Calculated properties

With transition-state theory on r2SCAN-D4//PBE0-D3(BJ), we obtain for the gas-phase reaction SiMe3(NMe2) + NH3 → SiMe2(NH2)(NMe2) + CH4 (remark: not checked against measurements; the barrier from the reactants' complex may be much higher) a common logarithm of the pseudo-unimolecular rate constant in s⁻¹ at 200 °C with the co-reactant at 100 Pa of -20.2, a common logarithm of the pseudo-unimolecular rate constant in s⁻¹ at 300 °C with the co-reactant at 100 Pa of -16.3 and a common logarithm of the pseudo-unimolecular rate constant in s⁻¹ at 400 °C with the co-reactant at 100 Pa of -13.6.
With transition-state theory on ωB97M(2)//PBE0-D3(BJ), we obtain for the gas-phase reaction PH2(tBu) + NH3 → PH2(NH2) + isobutane (remark: not checked against measurements; the barrier from the reactants' complex may be much higher) a common logarithm of the pseudo-unimolecular rate constant in s⁻¹ at 200 °C with the co-reactant at 100 Pa of -29.8, a common logarithm of the pseudo-unimolecular rate constant in s⁻¹ at 300 °C with the co-reactant at 100 Pa of -24.1 and a common logarithm of the pseudo-unimolecular rate constant in s⁻¹ at 400 °C with the co-reactant at 100 Pa of -20.2.
Calculations on the gas-phase reaction Zn(OtBu)2 + HF → ZnF(OtBu) + tBuOH with transition-state theory on PBE0-D3(BJ) (remark: not checked against measurements; the saddle lies below the separated products; the reactants first form a complex; the barrier from the reactants' complex may be much higher) yield a common logarithm of the pseudo-unimolecular rate constant in s⁻¹ at 400 °C with the co-reactant at 100 Pa of 6.5.
With transition-state theory on ωB97M-V//PBE0-D3(BJ), we obtain for the gas-phase reaction Rh(EtCp)(C2H4)2 + NH3 → Rh(NH2)(C2H4)2 + EtCpH (remark: not checked against measurements; the saddle lies below the separated products; the barrier from the reactants' complex may be much higher) a common logarithm of the pseudo-unimolecular rate constant in s⁻¹ at 200 °C with the co-reactant at 100 Pa of -16.5, a common logarithm of the pseudo-unimolecular rate constant in s⁻¹ at 300 °C with the co-reactant at 100 Pa of -13.2 and a common logarithm of the pseudo-unimolecular rate constant in s⁻¹ at 400 °C with the co-reactant at 100 Pa of -10.9.
With transition-state theory on ωB97M-V, we obtain for the gas-phase reaction BiI3 + H2O → BiI2(OH) + HI (remark: not checked against measurements; the saddle lies below the separated products; the barrier from the reactants' complex may be much higher) a common logarithm of the pseudo-unimolecular rate constant in s⁻¹ at 200 °C with the co-reactant at 100 Pa of -5.8, a common logarithm of the pseudo-unimolecular rate constant in s⁻¹ at 300 °C with the co-reactant at 100 Pa of -4.2 and a common logarithm of the pseudo-unimolecular rate constant in s⁻¹ at 400 °C with the co-reactant at 100 Pa of -3.1.
With transition-state theory on CCSD(T)//PBE0-D3(BJ), we obtain for the gas-phase reaction MoOF3 + SiH4 → Mo(O)HF2 + SiH3F (remark: not checked against measurements) a common logarithm of the pseudo-unimolecular rate constant in s⁻¹ at 200 °C with the co-reactant at 100 Pa of 0.3, a common logarithm of the pseudo-unimolecular rate constant in s⁻¹ at 300 °C with the co-reactant at 100 Pa of 0.6 and a common logarithm of the pseudo-unimolecular rate constant in s⁻¹ at 400 °C with the co-reactant at 100 Pa of 0.9.
With transition-state theory on ωB97M-V//PBE0-D3(BJ), we obtain for the gas-phase reaction TiF4 + SiH4 → TiHF3 + SiH3F (remark: not checked against measurements) a common logarithm of the pseudo-unimolecular rate constant in s⁻¹ at 200 °C with the co-reactant at 100 Pa of -8.4, a common logarithm of the pseudo-unimolecular rate constant in s⁻¹ at 300 °C with the co-reactant at 100 Pa of -6.3 and a common logarithm of the pseudo-unimolecular rate constant in s⁻¹ at 400 °C with the co-reactant at 100 Pa of -4.8.
With transition-state theory on ωB97M(2)//PBE0-D3(BJ), we obtain for the gas-phase reaction P(OtBu)3 + H2O → P(OH)(OtBu)2 + tBuOH (remark: not checked against measurements; the barrier from the reactants' complex may be much higher) a common logarithm of the pseudo-unimolecular rate constant in s⁻¹ at 200 °C with the co-reactant at 100 Pa of -17.7, a common logarithm of the pseudo-unimolecular rate constant in s⁻¹ at 300 °C with the co-reactant at 100 Pa of -14.3 and a common logarithm of the pseudo-unimolecular rate constant in s⁻¹ at 400 °C with the co-reactant at 100 Pa of -11.8.